Computed values

Formula & Symmetry & Theory & Remark & Energy of mixing from In3GaSe2S2 and In3GaSe2Te2 in the P3m1 structure [meV/atom] \\
\hline
In9Ga3Se6Te5S & P31m & PET-OMat-S (machine-learned potential) & doubtful: it includes the strain energy of another functional's geometry & -1.534 \\